Calculated properties

amorphous In-Ga-Zn oxide (In:Ga:Zn = 4:1:1), O atom (of a hydroxyl; neighbours Ga at 1.91 Å (which has 4 O), In at 2.24 Å (6 O); H at 0.969 Å; 0.97 Å from the defect) at interstitial H (charge -1; as a hydroxyl; nearest metals Ga at 2.4 Å, In at 2.6 Å, In at 2.7 Å, In at 2.8 Å and In at 3.2 Å) | r2SCAN ΔSCF (remark: a learned potential made the glass; metals trap two of the electrons, and in HSE06 such forms are almost never as stable as charge +1; includes a lasting rearrangement of the glass; without the cell's charged background, about 0.2 eV higher per unit of positive charge) | oxygen 1s core-level binding energy minus its mean value in the film without defects: 1.67 eV